Computed values

Formula	Symmetry	System	Theory	Remark	Result
gas-phase dissociation InMe2(OiPr) → InMe2 + OiPr	-	-	ωB97M-V//ωB97X-D3(BJ)	not checked against measurements	bond dissociation energy (BDE) at 0 K 3.45 eV
4H-SiC	P6_3mc	silicon self-interstitial (Si(i)), total spin moment of 1 μB in the +1 charge state and 0 μB in the 0 charge state	DD-r2SCAN	a lower state was found; one charge is never the lowest (negative U); from an extrapolated curve; such barriers missed their lab check, and real ones can be far lower	E_b,p (classical, CC diagram, q = 0 before capture) 1.58 eV
amorphous InGaZnO4 of low density (5.24 g/cm³)	-	O atom (bonded to 2 In, 1 Ga and 1 Zn; 2.84 Å from the defect) at interstitial H (charge +1; as a hydroxyl; nearest metals Zn at 2.5 Å, Zn at 2.5 Å, In at 2.8 Å, In at 2.8 Å and Ga at 2.9 Å)	LAK on r2SCAN geometries	such values missed their lab check; a learned potential made the glass; includes a lasting rearrangement of the glass	¹⁷O QCC (C_Q) 2.02 MHz
gas-phase cleavage of the parent ion SiHFClI⁺ into the fragment ion SiHClI⁺ and atomic F	-	-	ωB97M-V//ωB97X-D3(BJ)	not checked against measurements	energy of dissociation at 0 K 4.19 eV
gas-phase dissociative ionization e⁻ + SiMe(NMe2)2 → SiMe(NMe2) + NMe2⁺ + 2 e⁻	-	-	r2SCAN-D4//ωB97X-D3(BJ)	not checked against measurements; a ground state's spin is unsure; the ion is taken intact, though it has a lower isomer	thermodynamic threshold energy at 0 K 10.87 eV
MeOH adsorbed on bare Ge(100), with buckled dimers (p(2×2))	-	not dissociated, surface concentration 0.78E14 cm-2	r2SCAN+rVV10	-	shortest bond from adsorbate O to surface Ge 2.13 Å; largest change in C–O bond distance upon adsorption 0.032 Å; largest change in O–H bond distance upon adsorption 0.009 Å; largest change in C–H bond distance upon adsorption -0.006 Å
Si	Fd-3m	Bi on Si's site at the intrinsic stacking fault on (111), charge +1	r2SCAN (VASP)	not checked against measurements	segregation energy at the site closest to the fault plane (negative = bound) -0.069 eV
CH3F(ads) → CH3(ads) + F(ads) on the Ir(211) surface	-	-	optB88-vdW//rev-vdW-DF2	the same calculation in rev-vdW-DF2 missed its lab check	forward activation barrier from the adsorbed reactant 1.11 eV; E_TS − E(gas-phase reactant) 0.72 eV
bare Ru(0001) surface	-	Nb atom (bonded to 5 Cl, and to 3 Ru of the surface) of intact adsorbed NbCl5, surface coverage 0.99 nm⁻²	PBEsol ΔSCF on r2SCAN+rVV10 geometries	its lab check passed, but had no case like this; its calibration, in a metal, may not carry over; less sure for a transition metal in a compound	Nb 3d5/2 binding energy (referenced to the Fermi level, calibrated to one measured line) 204.12 eV
β-Si3N4	-	hydrogen–phosphorus complex (H(i)–P(Si)), total spin moment of 1 μB in the -1 charge state and 0 μB in the -2 charge state	r2SCAN + one-dimensional multiphonon theory with HSE06 coupling	it has rearranged away from the named sites; one charge is never the lowest (negative U); from an extrapolated curve; other routes probably dominate; such values missed their lab check badly, and real capture can be far faster	hole capture cross-section σ_p at 300 K via direct multiphonon emission, defect charge q = -2 before capture 3.3e-21 cm²
AlN(10-10), with one NH2 on each top Al and one H on each top N	-	reaction N-AlCl2* + N2H4 → N-AlCl(NHNH2)* + HCl (co-reactant's ligand exchange; following N-H* + AlCl3 → N-AlCl2* + HCl; the grafted Al is bonded to one N and two NH2 of the surface), 0.93 nm² cell	transition-state theory on RPBE//r2SCAN+rVV10	r2SCAN+rVV10 missed its lab check on barriers; a higher saddle may lie on the way; the products lie above the transition state	log10(rate/s⁻¹) per free site from the gas at 1 Torr, 100 °C -12.5; log10(rate/s⁻¹) per free site from the gas at 1 Torr, 200 °C -9.7; log10(rate/s⁻¹) per free site from the gas at 1 Torr, 300 °C -7.9; log10(rate/s⁻¹) per free site from the gas at 1 Torr, 400 °C -6.6
the gas-phase dissociative ionization e⁻ + TaCl3(OH) → TaCl2(OH)⁺ + Cl + 2 e⁻	-	-	B2GP-PLYP-D3(BJ)//ωB97X-D3(BJ)	not checked against measurements	thermodynamic threshold energy at 0 K 11.40 eV
Al(CH3)3I on Al/Sc-terminated Al3Sc(111)	-	-	rev-vdW-DF2	an adsorbate has partly split	shortest C–Sc bond length between adsorbate and surface 2.78 Å; shortest I–Sc bond length between adsorbate and surface 2.97 Å; shortest I–Al bond length between adsorbate and surface 3.10 Å; maximum Al–C bond distance in the adsorbate 2.01 Å; Al–I bond distance in the adsorbate 3.10 Å
pair of neutral Ar and Hg atoms in vacuum	-	lowest electronic state found, unrestricted calculation	scalar-relativistic r2SCAN	-	N_α − N_β at R = 0.7 Å 0.00; N_α − N_β at R = 0.8 Å 0.00; N_α − N_β at R = 0.9 Å 0.00; N_α − N_β at R = 1 Å 0.00; N_α − N_β at R = 1.1 Å 0.00; N_α − N_β at R = 1.2 Å 0.00
amorphous Al2O3 with 7.2 OH/nm²	-	reaction O-H* + GaCl3 → O-GaCl2* + HCl, slab cell with a surface area of 1.11 nm²	r2SCAN+rVV10	not checked against measurements; one patch of a glass that a learned potential made; other bonds change too; the slab has a lower form	ΔE_rxn (separated reactants → adsorbed products) -1.17 eV; ΔE_rxn (separated reactants → separated products) -0.78 eV; by-product desorption energy 0.39 eV
vacant N site near the junction of Si4O5N2 with the (001) surface of Si	-	0.1 Å from interface 2 in a-Si4O5N2, coordinated by 3 Si	DFT-HSE06	one site in one model; a metastable level; the defect moves or rebonds away from this site; this method missed its lab check	energy level above the valence band of silicon for a vertical change of charge state from 0 to +1 0.77 eV; lattice relaxation energy following the vertical 0 → +1 transition 0.29 eV; ΔQ = (Σ m_i ΔR_i²)^½ between charge states +1 and 0 1.8 amu^½ Å